First-principles data

| compound | space group | system | method | result |
|---|---|---|---|---|
| BeGeSi29N40 | Pm, No. 6 | - | DFT (r2SCAN) | calculated E_gap 3.68 eV |
| Fe3Te4(110) surface | C2/c, No. 15 | slab: large | DFT (r2SCAN) | DFT-r2SCAN OH adsorption energy -0.08 eV |
| Sr2GaTaO6 | I4/m, No. 87 | - | DFT (r2SCAN) | ΔEf -3.05 eV per atom |
| In15SbO24 | R3, No. 146 | - | hybrid DFT (HSE06) | calculated E_gap 1.46 eV |
| NaBe4NbO7 | P63mc, No. 186 | - | G0W0 with spin-orbit coupling | calculated E_gap 5.72 eV |
| CoAl3Si2O10 | Pca21, No. 29 | - | DFT (r2SCAN) | bulk modulus B 175 GPa |
| Cu3AsTe4(11-20) surface | P63mc, No. 186 | slab: large | BEEF-vdW, on RPBE's structures | E_ads(H) from BEEF-vdW 0.16 eV; ΔE_CO* (BEEF-vdW) -0.46 eV; difference in adsorption energies (H minus CO) at the BEEF-vdW level 0.62 eV |
| Ca6HfO8 | Fm-3m, No. 225 | - | DFT (r2SCAN) | volume 14.4 Å^3/atom |